Calculated properties

r²SCAN ΔSCF on r²SCAN+rVV10 geometries run on β-Si3N4(0001) slab terminated by 6.0 NH2 and 6.0 NH per square nanometer of surface, Ti atom (in a molecule with no bond to the surface; bonded to 4 N) of intact adsorbed Ti(NMe2)4, coverage 0.67 per nm² (remark: not checked against measurements; less sure for a transition metal in a compound) finished: core-level Ti 2p3/2 binding-energy shift (relative to Ti bonded to 4 N in gaseous Ti(NMe2)4) = -0.58 eV, initial-state part of the Ti 2p3/2 shift (relative to Ti bonded to 4 N in gaseous Ti(NMe2)4) = 0.19 eV, final-state (screening) part of the Ti 2p3/2 shift (relative to Ti bonded to 4 N in gaseous Ti(NMe2)4) = -0.77 eV
rev-vdW-DF2 run on a bilayer of HfSSe (Se-Hf-S from the bottom) on HfSe2 sliding from AbC AbC to AbC BcA stacking, sites lettered from the bottom, anions in capitals, strained to a common lattice (remark: not checked against measurements) finished: in-plane lattice constant = 3.703 angstrom, change in the electrostatic potential step (top vacuum minus bottom vacuum) = -2.0 mV, switchable out-of-plane polarization P_2D (half the absolute change in dipole per area) = 0.009 pC/m
r2SCAN run on zinc blende AlN with B on 16.7% of the cation sites and Gd on 16.7% of the cation sites, stress-free, one quasi-random Al32B8Gd8N48 cell (remark: not checked against measurements; sensitive to the k-mesh or electronic state) finished: energy relative to the wurtzite phase = 59.9 meV per formula unit
PBEsol on HSE06 geometries run on AlN, defect pair of S incorporated on the N sublattice and Zn incorporated on the Al sublattice (SN–ZnAl), charge +1, spin 1/2, about Cs symmetry, nucleus: N with 3 Al at 1.91 Å and 1 Zn at 2.14 Å, with the most spin finished: isotropic ¹⁴N hfcc = 9.25 MHz, axial part b of the ¹⁴N hyperfine interaction (A∥ = a_iso + 2b) = 17.1 MHz, CQ(¹⁴N) = 3.40 MHz, spin density integrated over the atom's Voronoi cell = 0.359 electrons
HSE06 run on amorphous InGaZnO4 capped with amorphous SiO2 (model no. 2), Si atom (bonded to 4 O at 1.61 to 1.64 Å; 6.1 Å from the defect's centre; 1.1 Å into the amorphous SiO2 from the interface) at an O vacancy with added H (charge +3; 0.6 Å into the amorphous InGaZnO4 from the interface) in a stack (remark: one small model of the interface; includes a wider rearrangement of the stack; atoms move off their sites; the passivant doesn't stay bonded at the defect) finished: IAO-derived net atomic charge q(Si) in the ground state = 1.79 e
r²SCAN+rVV10 run on 6-fold site of α-AlF3(01-12), reaction Al(NH3)* + 3 F* → Al vacancy + AlF3(NH3)(g) at a top Al atom (originally bonded to 6 F), 1.92 nm² cell (remark: not checked against measurements; a state may be metastable) finished: energy to desorb the etch product = 5.78 eV
r2SCAN run on amorphous In-Ga-Zn oxide (In:Ga:Zn = 10:1:1), O atom (bonded to 2 In and 1 Ga; 2.93 Å from the defect) at an O vacancy holding one H (charge +1; as H on metal; the missing O was bonded to 2 In and 1 Ga; nearest metals In at 1.8 Å, In at 2.2 Å, Ga at 2.8 Å, In at 3.2 Å and In at 3.6 Å) (remark: not checked against measurements; a learned potential made the glass; without the cell's charged background, about 0.2 eV higher per unit of positive charge; with the core hole its sign may differ) finished: initial-state contribution to the O 1s binding energy shift from the average over O atoms in the defect-free film = -0.02 eV, initial-state O 1s core-level shift (CLS) from the same atom's binding energy in the pristine structure = -0.07 eV
optB88-vdW//rev-vdW-DF2 run on bond-breaking step that turns adsorbed CH3CH2CH2 into adsorbed CH3CHCH2 plus hydrogen adatom on Si/Ti-terminated Ti5Si3(0001) (remark: not checked against measurements; the program warned about an electronic state) finished: ΔE_rxn (species adsorbed separately) = -0.68 eV